OH-terminated amorphous SiO₂ (4.1 OH nm⁻²), MoCl5 adsorbed on a full inhibitor layer of ethanol (bound by EtOH + OH* → C2H5O* + H2O; 3.4 per nm²), 1.45 nm² supercell, gas pressure 10 Pa by transition-state theory on HSE06-D3(BJ)//r2SCAN+rVV10 (remark: not checked against measurements; one patch of a glass that a learned potential made; the slab has a lower form; with estimated vibrations) => log10 of the equilibrium fractional coverage of the molecular (non-dissociated) precursor state at 400 °C, ignoring its reactions -7.5
β-Si₃N₄(0001) with 6.0 OH/nm² and 6.0 NH/nm², HfCl4 adsorbed, 1.50 nm² supercell, gas pressure 10 Pa by transition-state theory on rev-vdW-DF2//r2SCAN+rVV10 (remark: not checked against measurements; includes a surface proton's move; the slab has a lower form) => log10 of the equilibrium fractional coverage of the molecular (non-dissociated) precursor state at 250 °C, ignoring its reactions -2.2
OH-terminated amorphous Al₂O₃ (7.2 OH nm⁻²), Mo(CO)6 adsorbed on a full inhibitor layer of iodoethane (bound by EtI + H* → C2H5* + HI; 4.5 per nm²), 1.11 nm² supercell, gas pressure 10 Pa by transition-state theory on rev-vdW-DF2//r2SCAN+rVV10 (remark: not checked against measurements; one patch of a glass that a learned potential made; the slab has a lower form; with estimated vibrations) => log10 of the equilibrium fractional coverage of the molecular (non-dissociated) precursor state at 250 °C, ignoring its reactions -8.6
W (110), bare, bis(cyclopentadienyl)dimethylhafnium adsorbed on a full inhibitor layer of (dimethylamino)trimethylsilane (bound by SiMe3(NMe2) → SiC5H14N* + ½ H2; 2.0 per nm²), less one molecule per cell,, 1.48 nm² supercell, gas pressure 10 Pa by transition-state theory on r2SCAN+rVV10 (remark: not checked against measurements; with estimated vibrations) => log10 of the equilibrium fractional coverage of the molecular (non-dissociated) precursor state at 250 °C, ignoring its reactions 0.0
bare Ru(0001), tetrakis(tert-butoxo)hafnium adsorbed on a full inhibitor layer of butanal (bound by butanal → C4H7O* + ½ H2; 3.8 per nm²), less one molecule per cell,, 1.57 nm² cell, gas at 10 Pa by transition-state theory on r2SCAN+rVV10 (remark: not checked against measurements; the inhibitors move aside, over an unknown barrier; with estimated vibrations) => log10 of the equilibrium fractional coverage of the molecular (non-dissociated) precursor state at 250 °C, ignoring its reactions -5.7
Cu (111), bare, (cyclopentadienyl)tris(dimethylamido)hafnium adsorbed on a full inhibitor layer of aniline (bound by aniline → C6H6N* + ½ H2; 5.4 per nm²), less one molecule per cell,, 1.48 nm² supercell, gas pressure 10 Pa by transition-state theory on rev-vdW-DF2//r2SCAN+rVV10 (remark: not checked against measurements; with estimated vibrations) => log10 of the equilibrium fractional coverage of the molecular (non-dissociated) precursor state at 250 °C, ignoring its reactions -10.8
Mo (110), bare, RuO4 adsorbed, 1.12 nm² supercell, gas pressure 10 Pa by transition-state theory on optB88-vdW//r2SCAN+rVV10 (remark: not checked against measurements) => log10 of the equilibrium fractional coverage of the molecular (non-dissociated) precursor state at 250 °C, ignoring its reactions 0.0
amorphous HfO2 with 6.7 OH per nm², H2O adsorbed on a full inhibitor layer of benzenethiol (bound by PhSH + OH* → C6H5S* + H2O; 4.2 per nm²), 1.19 nm² cell, gas at 10 Pa by transition-state theory on rev-vdW-DF2//r2SCAN+rVV10 (remark: r2SCAN+rVV10 missed its lab check on layers' densities and losses; one patch of a glass that a learned potential made) => log10 of the equilibrium fractional coverage of the molecular (non-dissociated) precursor state at 250 °C, ignoring its reactions -3.5
TiN(100) (clean surface), H2O adsorbed on a full inhibitor layer of 3-hexyne (bound by hexyne → C6H9* + ½ H2; 2.8 per nm²), 1.78 nm² supercell, gas pressure 10 Pa by transition-state theory on rev-vdW-DF2//r2SCAN+rVV10 (remark: r2SCAN+rVV10 missed its lab check on layers' densities and losses) => log10 of the equilibrium fractional coverage of the molecular (non-dissociated) precursor state at 250 °C, ignoring its reactions -3.3